Computed values

Within HSEsol, TiCoAgCu (space group P4mm, #99) (4 GPa) is found to have a computed bandgap of 0.00 eV.